Computed values

At the GGA-PBE level, Pd₃Li (space group Pm3̄m, cubic) shows a crystallographic density D_x of 9.279 g/cm^3, an average nearest-neighbor distance of 2.743 angstrom, a cell length a of 3.879 angstrom and a mean Li-site bond distance (CN = 12) of 2.743 angstrom.
At the r²SCAN level, PbTiTa₂Se₈ (space group Cm, monoclinic) shows a calculated band gap of 0.15 eV.